Simulation summary

When a full inhibitor layer of (3-aminopropyl)triethoxysilane (bound by APTES + OH* → SiC9H22NO3* + H2O) on a-Al2O3 with a surface OH coverage of 7.2 per nm² (1.11 nm² cell, 2.7 molecules per nm²) is calculated with optB88-vdW//r²SCAN+rVV10 (remark: r2SCAN+rVV10 missed its lab check on layers' densities and losses; another form of the layer is likelier; one patch of a glass that a learned potential made; some protons have moved; the full layer is unfavourable at 200 °C and 100 Pa; the slab has a lower form), the mean energy of reaction per molecule is -0.79 eV and the re-adsorption reaction energy of the least strongly bound molecule is -0.60 eV.

We ran RPBE//r²SCAN+rVV10 on a full inhibitor layer of hexanethiol (bound by HexSH → C6H13S* + ½ H2) on clean tungsten (110) surface (1.48 nm² cell, 6.1 molecules per nm²) (remark: r2SCAN+rVV10 missed its lab check on layers' densities and losses) and found that its mean energy of reaction per molecule is -0.88 eV and its re-adsorption reaction energy of the least strongly bound molecule is 0.48 eV.

We ran rev-vdW-DF2//r²SCAN+rVV10 on a full inhibitor layer of trimethoxy(phenyl)silane (bound by SiPh(OMe)3 → SiC9H13O3* + ½ H2) on clean molybdenum (110) surface (1.54 nm² cell, 1.3 molecules per nm²) (remark: r2SCAN+rVV10 missed its lab check on layers' densities and losses) and found that its mean energy of reaction per molecule is -3.73 eV and its re-adsorption reaction energy of the least strongly bound molecule is -3.57 eV.

We ran rev-vdW-DF2//r²SCAN+rVV10 on a full inhibitor layer of diethyl disulfide (bound by Et2S2 → 2 C2H5S*) on bare TiN(100) (1.78 nm² cell, 2.8 molecules per nm²) (remark: r2SCAN+rVV10 missed its lab check on layers' densities and losses; its electronic state is in doubt) and found that its mean energy of reaction per molecule is -2.41 eV and its re-adsorption reaction energy of the least strongly bound molecule is -2.14 eV.

When a full inhibitor layer of methanesulfonic acid (bound by MeSO3H → CH3SO3* + ½ H2) on bare Cu(111) (1.48 nm² cell, 5.4 molecules per nm²) is calculated with RPBE//r²SCAN+rVV10 (remark: r2SCAN+rVV10 missed its lab check on layers' densities and losses), the mean energy of reaction per molecule is 0.51 eV and the re-adsorption reaction energy of the least strongly bound molecule is 1.33 eV.

When a full inhibitor layer of pyridine (bound by pyridine + H* → C5H6N*) on a-TiO2 with a surface OH coverage of 4.1 per nm² (1.46 nm² cell, 1.4 molecules per nm²) is calculated with r²SCAN+rVV10 (remark: this method missed its lab check on layers' densities and losses; one more molecule would fit; one patch of a glass that a learned potential made), the mean energy of reaction per molecule is -1.25 eV and the re-adsorption reaction energy of the least strongly bound molecule is -1.05 eV.

We ran ωB97M-V//r²SCAN+rVV10 on a full inhibitor layer of phenol (bound by phenol → C6H5O* + H*, opening a bond of the surface) on a-Si3N4 with 4.3 NH2/nm² and 4.3 NH/nm² (1.16 nm² cell, 1.7 molecules per nm²) (remark: r2SCAN+rVV10 missed its lab check on layers' densities and losses; one patch of a glass that a learned potential made; sensitive to the site; the slab has a lower form) and found that its mean energy of reaction per molecule is -1.90 eV and its re-adsorption reaction energy of the least strongly bound molecule is -1.88 eV.

When a full inhibitor layer of benzaldehyde (bound by benzaldehyde → C7H5O* + ½ H2) on clean ruthenium (0001) surface (1.57 nm² cell, 2.5 molecules per nm²) is calculated with rev-vdW-DF2//r²SCAN+rVV10 (remark: r2SCAN+rVV10 missed its lab check on layers' densities and losses), the mean energy of reaction per molecule is -2.43 eV and the re-adsorption reaction energy of the least strongly bound molecule is -1.20 eV.